First-principles data

Task: estimate the r²SCAN and r²SCAN+rVV10 result for trigonal HgAs2 [P-3m1].
Answer: electronic permittivity 12.7, ionic permittivity 0.07, refractive index 3.57, birefringence 0.371, reflectance below the gap 0.316 and electronic polarisability 15.3 Å³ per formula unit

Q: What does DFT (r2SCAN) give for tetragonal MgAl2GeN4 [I-42m]?
A: The electronic permittivity is 4.49, the ionic permittivity is 3.78, the refractive index is 2.12, the birefringence is 0.049, the reflectance below the gap is 0.129 and the electronic polarisability is 11.3 Å³ per formula unit.

Q: What does DFT (r2SCAN) give for tetragonal NdBi2O4Br [P4/mmm]?
A: The electronic permittivity is 5.46, the ionic permittivity is 23.3, the refractive index is 2.34, the birefringence is 0.192, the reflectance below the gap is 0.160 and the electronic polarisability is 20.7 Å³ per formula unit.

Task: estimate the hybrid DFT (HSE06) result for monoclinic CaCr2Se4 [P2/m].
Answer: electronic permittivity 7.98, refractive index 2.83, birefringence 0.590, reflectance below the gap 0.228 and electronic polarisability 26.8 Å³ per formula unit

Task: estimate the hybrid DFT (HSE06) result for hexagonal TlCu(CO3)(OH) [P63/m].
Answer: electronic permittivity 3.47, refractive index 1.86, birefringence 0.101, reflectance below the gap 0.091 and electronic polarisability 11.0 Å³ per formula unit

Q: What does hybrid DFT (HSE06) give for tetragonal AgCd2AlO4 [I-42m]?
A: The electronic permittivity is 3.91, the refractive index is 1.98, the birefringence is 0.033, the reflectance below the gap is 0.108 and the electronic polarisability is 13.5 Å³ per formula unit.

Q: What does r²SCAN and HSE06 give for monoclinic Sr3CuPtO6 [C2/c]?
A: The electronic permittivity is 4.19, the ionic permittivity is 7.01, the refractive index is 2.05, the birefringence is 0.205, the reflectance below the gap is 0.118 and the electronic polarisability is 18.7 Å³ per formula unit.

Q: What does DFT (r2SCAN) give for tetragonal BaPb2IF5 [P4/nmm]?
A: The electronic permittivity is 3.83, the ionic permittivity is 18.7, the refractive index is 1.96, the birefringence is 0.134, the reflectance below the gap is 0.105 and the electronic polarisability is 21.2 Å³ per formula unit.

Q: What does r²SCAN and r²SCAN+rVV10 give for monoclinic AuPS2 [Pm]?
A: The electronic permittivity is 7.15, the ionic permittivity is 1.59, the refractive index is 2.67, the birefringence is 0.432, the reflectance below the gap is 0.208 and the electronic polarisability is 14.1 Å³ per formula unit.

Task: estimate the hybrid DFT (HSE06) result for La2InAlO6 [P21/c].
Answer: electronic permittivity 4.16, refractive index 2.04, birefringence 0.032, reflectance below the gap 0.117 and electronic polarisability 15.3 Å³ per formula unit

Task: estimate the hybrid DFT (HSE06) result for K2NiF4-type Rb2CdCl4.
Answer: electronic permittivity 2.62, refractive index 1.62, birefringence 0.017, reflectance below the gap 0.056 and electronic polarisability 18.1 Å³ per formula unit

Task: estimate the r²SCAN+U and HSE06 result for orthorhombic LaYTi2O6 [Pmc21].
Answer: electronic permittivity 4.98, ionic permittivity 16.5, refractive index 2.23, birefringence 0.056, reflectance below the gap 0.145 and electronic polarisability 16.5 Å³ per formula unit